Zn2SSe (P-4m2) / TPSS (remark: doubtful: it includes the strain energy of another functional's geometry) / ΔE (vs. Cm phase) 2.66 meV/atom
ordered W₀.₅Mo₀.₅Co₃ (P6̄m2, No. 187), shear strain of +3.6% between the [11̄00] and [0001] directions / GGA-PBEsol / magnetic moment per atom 0.2 μB/atom
SbGa2AlN4 (P-42m) / GGA-PBE / volume 13 Å³ per atom
PbSnS₂ (R3̄m, No. 166) / HSE06 / theoretical band gap 0.4 eV [experimental value: PbSnS2 (Pnma): optical gap = 1.05 eV]
KAlTe2 (I4/mcm), -1% biaxial strain in the (001) plane / GGA-PBEsol / unit cell dimension a 8.420 angstrom / lattice parameter c 6.922 angstrom / mass per unit volume 4.349 g/cc / mean nearest-neighbor separation 2.854 angstrom / shortest center-to-vertex distance in the Al coordination polyhedron 2.652 angstrom / longest center-to-vertex distance in the Al coordination polyhedron 2.652 angstrom
sodium sulfide (P6₃/mmc, No. 194), P = 8 GPa / HSE06@PBE / theoretical minimum vertical band gap 3.356 eV
Sn₃Bi₂ (Pn3̄m, No. 224), uniaxial strain ε = +1.5% along [111] / GGA-PBE (remark: doubtful: the k-mesh, or the interpolation on it, may be too coarse) / electronic density of states near the Fermi level (within about 0.2 eV) 0.363 states/eV per atom
Sc₅YN₆ (C2/m, No. 12) / RPBE (remark: doubtful: it includes the strain energy of another functional's geometry) / formation energy -1.7 eV atom⁻¹